Simulation summary

At the PET-OMat-S (machine-learned potential) level, BaSrCa2Cu (#123) (remark: without LO-TO splitting) shows an ω_max(Γ) of 177 1/cm. At the DFT (LDA) level, lead diselenide (#140) (at 0.5 GPa) (remark: without LO-TO splitting) shows an ω_max(Γ) of 261 1/cm. According to DFT-HSE06, ScRhPtAu (#47) (remark: without LO-TO splitting) has an ω_max(Γ) of 226 1/cm. At the PBE0+SOC level, Cd2AlBiO6 (#146) (remark: without LO-TO splitting) shows an ω_max(Γ) of 692 1/cm.